When Zn<sub>i</sub> in cubic magnesium zinc sulfide (MgZn<sub>3</sub>S<sub>4</sub>) [P-43m] is calculated with r2SCAN with HSE06 band edges (remark: further charges may be stable), the trap level E<sub>t</sub> − E<sub>v</sub> (+2/0) is 2.69 eV, the trap depth E<sub>c</sub> − E<sub>t</sub> (+2/0) is 0.88 eV, the trap level E<sub>t</sub> − E<sub>v</sub> (0/-1) is 3.52 eV and the trap depth E<sub>c</sub> − E<sub>t</sub> (0/-1) is 0.05 eV.